Simulation summary

Calculations on trigonal TiV2Co9 intermetallic (space group P-3m1) with r²SCAN yield a compression modulus of 210 GPa.
Calculations on triclinic cesium nickel cobalt oxide (Cs2NiCoO4) (space group P-1) with r2SCAN+U yield a compression modulus of 65 GPa.